Simulation summary

Formula & Symmetry & System & Functional & Result \\
\hline
Ca4Ga5As & R-3m & - & r2SCAN & total magnetic moment per atom 0.00 μ_B/atom \\
Hf$_{3}$Ta$_{2}$Al$_{2}$Si & Cmcm, orthorhombic & (011) face & r2SCAN & E$_{surf}$ 2.39 J/m2 \\
Ni2MnGeO6 & P63/mcm & - & r2SCAN+U & cell volume per atom 10.6 Å³ per atom \\
Cr6Ga2GeCN2 & Cmcm & - & r2SCAN & E$_{f}$ -0.31 eV per atom \\